monoclinic BiSbCl2 (C2/m)
functional: r2SCAN+rVV10
CBM effective mass: 0.40 mₑ